Computed values

Crystal; Space group; System; Method; Remark; Result
Ti₂O₃; -; (112̄0)-cut slab, thickness: approx. 8 Å; HSEsol; -; ionization potential 3.97 eV
TiMn₇In; Imm2, #44; -; MACE-MPA-0 (machine-learned potential); doubtful: it relaxed to a cell whose proportions differ from the given one's by over 8%; atomic volume 12.6 Å³/atom
Ag₂RhI₆; R3̄, #148; -; v2-sregTM; -; mean density of states in a window of roughly ±0.4 eV centred on E_F 0.787 states/eV per atom
TiTa2Mo3; P4/mmm; (110) surface, 9.0 Å film; DFT-PBEsol; -; E_vac − E_F 4.65 eV
CsCdInP₂; C2/m, #12; (100) slab, t_film = 20.5 Å; DFT-r2SCAN; -; electron affinity 2.68 eV
Ta₅W₄Ru; -; (110)-cut slab, ~9 Å thick, outermost Ru replaced by Cu; vdW-DF2; -; mean density of states in a window of roughly ±0.2 eV centred on E_F 0.797 states/eV per atom
Au₅CuBi₄; I4, #79; (110) slab, t_film = 18.2 Å; HISS; doubtful: it includes the strain energy of another functional's geometry; surface formation energy 0.40 J/m2
YPdGa; Pnma, #62; (001) slab, t_film = 7.5 Å; r2SCAN+SOC; doubtful: it includes the strain energy of another functional's geometry; surface formation energy 1.58 J/m2
AgP₃O₈; C2/m, #12; -; DFT-HSE06; -; calculated bandgap energy 5.08 eV
Bi₅SbSe₃Te₆; -; neutral Te vacancy (V_Te) (site 5 of 6) in a sheet, 30-atom simulation cell; HISS+SOC; -; "calculated widest DOS gap near the Fermi level E_F 0.259 eV; calculated gap between the highest occupied and lowest unoccupied levels 0.259 eV"
Pd₆CuZn₂; Fmmm, #69; (100) slab, t_film = 6.0 Å; vdW-DF-cx; -; E_vac − E_F 4.92 eV
Hf₂GeSiO₈; C2, #5; neutral Hf vacancy (V_Hf) (site 1 of 2), 24-atom simulation cell; MS2; -; "calculated widest DOS gap near the Fermi level E_F 2.968 eV; calculated gap between the highest occupied and lowest unoccupied levels 0.316 eV"